DFT results

Crystal & Symmetry & Theory & Result \\
\hline
Y2Cu2O5 & Pnma & r2SCAN+U & bulk modulus 117 GPa \\
Bi₄Cu₃La₃ & I-43d & DFT (r2SCAN) & ε(0) 31.3 \\